Compound; Symmetry; System; Theory; Remark; Result
Al₄SSe₃; P3m1; -; PBE+D3(BJ); -; "density 3.314 g/cm³; mean distance to the nearest neighbour 2.416 Å; lattice constant a 3.682 Å; lattice constant c 16.09 Å; mean distance from the Al site to its 4 nearest neighbours 2.453 Å"
CuPt-ordered InGaAs2; R3m; -; DFT-PBE; -; volume 26.7 Å³ per atom
Bi₂FeO₆Ru; R3; +3% biaxial strain parallel to (0001), zero out-of-plane strain; DFT-PBEsol; doubtful; net magnetic moment 0.38 μB per atom
Ag2GaAlTe4; I-4; -; PET-OMat-S (machine-learned potential); -; formation energy -0.33 eV per atom